Simulation summary

1. BaAuIn3 (No. 107), neutral gold-on-indium antisite defect (5-fold site), 25-atom supercell, referenced to the pure elements: PBEsol formation energy -0.11 eV
2. TiRu2Ge, (110)-oriented film, ~8 Å thick, outermost Ge replaced by Pb: PBEsol work function 4.17 eV
3. Ta4Nb5 (P-3m1), Pb substituting for Ta (next to 8 Nb), 1 in 16: r2SCAN substitution energy 0.42 eV
4. NaScBi2O6 (No. 146), tellurium replacing bismuth (site 1 of 2), 25% Te doping: SCAN (remark: doubtful) net spin moment of the cell 1 μB, largest spin moment on one atom 0.199 μB
5. W4B3 (No. 12): r2SCAN formation energy -0.23 eV per atom
6. ZrSe2 (No. 186), two-dimensional crystal, 4-layer stack: r²SCAN+D3(BJ) cleavage energy 0.34 J/m²
7. Mg2ZrIr3 (No. 65): PET-OMAD-S (machine-learned potential) volume 15.5 Å³ per atom
8. Nb3S4 (No. 176), lithium replacing niobium, 1 of 12 replaced: PET-OMAD-S (machine-learned potential) substitution energy 0.67 eV